First-principles data

Within r2SCAN+rVV10, a Ga atom (bonded to 3 C, and to O of the surface) of intact adsorbed GaMe3 on α-quartz SiO2(0001) with 9.7 geminal silanols per nm² (coverage 0.70 per nm²) is found to have a smallest bonded Ga–C distance of 1.96 Å, a largest bond length d(Ga–C) of 2.00 Å, a Ga–O bond length to the surface of 2.23 Å and a Δz above the uppermost heavy atom of the adsorbate-free surface of 2.0 Å.